Calculated properties

Task: estimate the RPBE on rescaled rev-vdW-DF2 geometries result for atomic B on the N-terminated ε-TaN(10-11) surface (1.2 B atoms/nm², most stable site) (remark: the same calculation in rev-vdW-DF2 missed its lab check on pure metals).
Answer: B adsorbate formation energy relative to BH3(g) less 3/2 H2(g) (negative means exothermic) -0.11 eV

Task: estimate the BEEF-vdW on rescaled rev-vdW-DF2 geometries result for atomic fluorine on Cu(110) (1.8 × 10¹⁴ F atoms/cm², lowest-energy position) (remark: the same calculation in rev-vdW-DF2 missed its lab check on pure metals; has an imaginary mode, so a lower structure may lie near).
Answer: ΔE_ads(F) referenced to HF(g) − ½ H2(g), exothermic negative -0.55 eV